Simulation summary

Sr2PdCu4Sb3 in C222, Bi substituting for Sb (4-fold site), 1 in 9 | DFT-PBEsol | density of states within about 0.4 eV of the Fermi level: 0.302 states/eV per atom
Ba2Y2Ge2O(100) surface in #139, film thickness 7.0 Å | DFT-r2SCAN | surface energy: 1.05 J/m²
UAu2Al2 in #67 | MS0 (remark: not the ground state) | density of states within about 0.2 eV of the Fermi level: 0.815 states/eV per atom | spin polarisation near the Fermi level: 33.68 % | largest spin moment on one atom: 2.604 μB
La2FeGaC in P4/mmm | PBEsol+DMFT | largest lasting moment of a d shell in the paramagnet: 1.020 μB | largest instantaneous moment of a d shell: 2.047 μB | mass enhancement of the quasiparticles: 2.002
ZrS in I41md, Ti substituting for Zr, 1 in 18 | DFT-r2SCAN | calculated gap between filled and empty levels: 0.123 eV
Ag2CdZn3Ga2S8 in #1, Cl substitutional on S (Cl_S) (site 2 of 8), substitution level 1/16 | DD-PBE0 | calculated widest gap near the Fermi level: 1.456 eV | calculated gap between filled and empty levels: 0.638 eV | net spin moment of the cell: 1 μB | largest spin moment on one atom: 0.250 μB
Hf3Ir2CuAl3 in P-62m, (10-10) surface, 6.2 Å film | DFT-r2SCAN | mean distance to the nearest neighbour: 2.596 Å | distance between the film's outermost nuclei: 4.673 Å | shortest distance between two atoms: 2.494 Å
CaLa2O2(100) surface in #139, film thickness 8.2 Å | DFT-HSE06 | calculated band gap: 0.00 eV
MgZn7O8 in Cm, neutral Zn vacancy (site 1 of 7), 32-atom cell | r²SCAN+rVV10 | calculated widest gap near the Fermi level: 1.435 eV | calculated gap between filled and empty levels: 0.000 eV
BaVN3(100) surface in #63, film thickness 8.5 Å | MS0 (remark: doubtful: the cells may differ in a second way, such as a distortion that only some of them made, so their differences needn't come from the stated change) | work function: 3.55 eV
HfNbCSn(11-20) surface in #186, film thickness 8.1 Å | DFT (LDA) (remark: doubtful: it includes the strain energy of another functional's geometry) | surface energy: 2.36 J/m²
CaHf4Zn5 in P4/mmm, (101) surface, 13.0 Å film | DFT-PBEsol | work function: 3.86 eV
Sc3GeN in Cmcm, Hf substituting for Sc (14-fold site), 1 in 18 | r²SCAN+SOC (remark: doubtful: it includes the strain energy of another functional's geometry) | substitution energy: 0.08 eV
infinite-layer CaCuO2, W substitutional on Ca (W_Ca), substitution level 1/8 | MS-B86bl (remark: doubtful: it includes the strain energy of another functional's geometry) | substitution energy: 4.69 eV
Ru7Rh2Ni in #156, Co substitutional on Ru (Co_Ru) (site 5 of 7), x_Co = 3.57% | DFT-PBEsol | density of states within about 0.4 eV of the Fermi level: 1.047 states/eV per atom
Sc4AgCu in #123 | r²SCAN+D3(BJ) | volume: 20.1 Å³ per atom